Compound; Case; Method; Remark; Result
aqueous conversion of [La(HO2)(H2O)7]²⁺ (distorted capped square antiprismatic, singlet, ligand bound by 1 O and 1 OH, protonated at coordinated O) to [La(HO2)(H2O)6]²⁺ (dodecahedral, singlet, ligand bound by 1 O and 1 OH, protonated at coordinated O); "balanced by liquid water; ligand, in any protonation state: peroxide"; LC-ωPBE-D3(BJ)/SMD//B3LYP-D4 with no outer waters; not checked against measurements; ΔG⦵ at 25 °C -4.2 kJ mol⁻¹
clean tungsten (110) surface; "tetrakis(dimethylamido)hafnium adsorbed on a full inhibitor layer of butylamine (bound by BuNH2 → C4H10N* + ½ H2; 6.1 per nm²), less one molecule per cell,, slab cell with a surface area of 1.48 nm²"; r²SCAN+rVV10; -; "shortest H···H distance between the molecule and an inhibitor 2.21 Å; vertical position of the precursor's Hf atom relative to the topmost non-hydrogen atom of the unperturbed layer, positive above 3.1 Å; net charge of the adsorbed molecule by Bader charge analysis 0.01 e"